Calculated properties

When Cs3AuSe [P21/m] is calculated with r2SCAN+rVV10, the convex hull distance ΔE_hull is 16 meV/atom, the energy of cohesion is 2.67 eV atom⁻¹, the mass density is 5.47 g/cc and the spin-orbit-corrected formation energy per atom is -0.891 eV atom⁻¹.